Computed values

Calculations on a polar o-phase (Pca21) Hf0.5Zr0.5O2 (111) layer between two grounded Rh (111) contacts (6 cation planes thick, ordered alloy, fcc Rh strained to fit the film, abrupt single-domain model, polarization counted from cubic fluorite, polarized from bottom to top, with one O vacancy just above cation plane 5 from the bottom (by its place in the cubic fluorite), on a site that is threefold in the bulk, one per 45 Å², neutral cell) with r2SCAN+rVV10 (remark: not checked against measurements; the defect is spread over several sites) yield a post-relaxation distance from the vacant lattice site to the closest Zr of 2.00 Å, a post-relaxation distance from the vacant lattice site to the closest O of 1.47 Å and a post-relaxation distance from the vacant lattice site to the closest Hf of 2.28 Å.

With r2SCAN+rVV10, we obtain for a short-circuited Mo(110)/Hf0.5Zr0.5O2(001)/Mo(110) capacitor with a polar Pca2_1 film (8 cation planes thick, ordered alloy, bcc Mo strained to fit the film, abrupt single-domain model, polarization counted from cubic fluorite, polarized from bottom to top, with one O vacancy between cation planes 5 and 6 from the bottom, on a site that is threefold in the bulk, one per 79 Å², neutral cell) (remark: not checked against measurements; the defect is spread over several sites) a post-relaxation distance from the vacant lattice site to the closest Zr of 2.13 Å, a post-relaxation distance from the vacant lattice site to the closest O of 1.54 Å and a post-relaxation distance from the vacant lattice site to the closest Hf of 2.19 Å.

Calculations on a short-circuited TiN(111)/Hf0.5Zr0.5O2(001)/TiN(111) capacitor with a polar Pca2_1 film and Ti-terminated electrodes (8 cation planes thick, ordered alloy, rock-salt TiN strained to fit the film, abrupt single-domain model, polarization counted from cubic fluorite, polarized from bottom to top, with one O vacancy between cation planes 3 and 4 from the bottom, on a site that is fourfold in the bulk, one per 79 Å², neutral cell) with r2SCAN+rVV10 (remark: not checked against measurements; the film became distorted at an interface) yield a post-relaxation distance from the vacant lattice site to the closest Zr of 2.09 Å, a post-relaxation distance from the vacant lattice site to the closest O of 2.45 Å and a post-relaxation distance from the vacant lattice site to the closest Hf of 2.24 Å.